Task: estimate the r²SCAN result for NaSeO2F [No. 11] (remark: doubtful).
Answer: hole mass (harmonic mean over directions) 9.098 m_e

Q: What does GFN1-xTB (tight binding) give for Ga6NP3As2 [No. 6]?
A: The volume is 21.2 Å³ per atom.

Task: estimate the LDA result for Mo6Al7 [R-3m] (-1% uniaxial strain along [0001]).
Answer: theoretical band gap 0.00 eV

Task: estimate the mTASK result for OF2 [No. 62] (P = 8 GPa).
Answer: theoretical smallest direct gap 4.074 eV

Task: estimate the PBEsol result for CoPt7 [I4/mmm] (-0.8% biaxial strain in the (001) plane).
Answer: lattice constant a 3.841 Å, lattice constant c 15.67 Å, density 20.47 g/cm³, mean distance to the nearest neighbour 2.697 Å, shortest distance from Co to its first shell of neighbours 2.690 Å and longest distance from Co to its first shell of neighbours 2.716 Å

Task: estimate the r²SCAN result for CsRbV2N4 [No. 216] (-2.4% equibiaxial strain in (001)).
Answer: energy relative to the unstrained cell 8.898 meV/atom and mean in-plane stress, positive in tension -3.245 GPa

Task: estimate the PBEsol+DMFT result for Fe5Co2Ni [No. 35].
Answer: largest lasting moment of a d shell in the paramagnet 1.904 μB and largest instantaneous moment of a d shell 2.402 μB

Task: estimate the PET-MAD-S 1.6 (machine-learned potential) result for cubic CsPbBr3 [No. 221] (ε_[110] = -0.5%, uniaxial).
Answer: energy relative to the unstrained cell 0.049 meV/atom and uniaxial stress, positive in tension -0.078 GPa

Q: What does HSE06 give for RuAgF6 [R-3] (remark: doubtful: the cell may not be fully relaxed)?
A: The volume is 17.1 Å³ per atom.

Q: What does PET-OMat-S (machine-learned potential) give for YNi2Ga [No. 194]?
A: The volume is 16.4 Å³ per atom.

Q: What does SevenNet-0 (machine-learned potential) give for Ag7In [No. 225] (remark: without LO-TO splitting)?
A: The highest zone-center phonon frequency is 150 cm⁻¹.

Task: estimate the HSE06 result for WN [No. 186].
Answer: density of states within about 0.2 eV of the Fermi level 0.525 states/eV per atom and mean Fermi velocity 5.516 10⁵ m/s

Task: estimate the HSEsol result for Ru2CoNi2Al3 [No. 160] (ε_[1-100] = +3%, uniaxial) (remark: doubtful: the cells may be in different spin or electronic states, so their differences needn't come from the stated change).
Answer: net magnetic moment 0.43 μB per atom

Task: estimate the LDA result for SnBiTe3 [No. 148] (remark: doubtful: the gap is so narrow that the bands may be crossed or inverted).
Answer: theoretical band gap 0.09 eV

Q: What does B1WC give for In2GaAlO4 [No. 82]?
A: The theoretical smallest direct gap is 2.698 eV.

Task: estimate the PBEsol result for Rb3OsS4 [I4/mmm].
Answer: density of states within about 0.2 eV of the Fermi level 0.729 states/eV per atom, spin polarisation near the Fermi level 30.51 % and largest spin moment on one atom 0.402 μB

Q: What does r²SCAN give for HfWTi3C5 [R3m]?
A: The theoretical band gap is 0.00 eV.

Task: estimate the r²SCAN result for FeIr3 [No. 221] (biaxially strained by +2.25% in the (111) plane, cell otherwise fixed).
Answer: net magnetic moment 0.00 μB per atom

Task: estimate the PBEsol result for HfZrO4 [No. 65].
Answer: lowest optical phonon at the zone centre (negative if imaginary) 109.8 cm⁻¹, mean electronic relative permittivity 4.934 and long-wavelength refractive index (mean over directions) 2.221

Task: estimate the PBEsol result for TaNiGe [No. 129].
Answer: reflectance at 589 nm 51.26 %, refractive index at 589 nm 3.843, extinction coefficient at 589 nm 2.843, refractive index at 193 nm 1.946 and extinction coefficient at 193 nm 2.286

Q: What does HSE06 give for Ag3PSe4 [No. 31] (+1.5% equibiaxial strain in (001)) (remark: doubtful: this method may have relaxed the cell to another structure than the given one)?
A: The theoretical smallest direct gap is 1.349 eV, the energy relative to the unstrained cell is 2.454 meV/atom and the mean in-plane stress, positive in tension is 1.002 GPa.

Q: What does r²SCAN give for MnPdP [P-62m] (remark: not the ground state)?
A: The transverse speed of sound in a polycrystal is 2.301 km/s and the elastic Debye temperature is 315.4 K.

Q: What does PBEsol give for FePtCo14 [No. 38]?
A: The net magnetic moment is 1.58 μB per atom.

Task: estimate the TASK result for TiMnPtIn [No. 216] (using the TiMnPtAl cell parameters) (remark: doubtful).
Answer: theoretical band gap 0.00 eV